DFT results

GGA-PBE run on La2RuInO6 (I4/m) finished: calculated band gap Eg = 0.00 eV
GGA-PBEsol run on Pb2RuTaO6 (Pmm2) finished: volume per atom = 12.8 Å3/atom
DFT-LDA run on Cr2O3 (R-3c), -2.25% uniaxial strain along [0001] finished: largest local magnetic moment (spin contribution) = 2.703 Bohr magnetons [experiment: unstrained Cr2O3 (R-3c): ordered moment 2.8 μB (for Cr, 4.2 K)]
r²SCAN run on monoclinic TiVO₄ (titanium vanadium oxide) (P2₁/c), +0.5% equibiaxial strain in (001) (remark: doubtful) finished: density of electronic states g(E) within roughly 0.4 eV on either side of the Fermi level = 0.341 states/eV per atom, spin polarization P close to the Fermi level = 97.86 %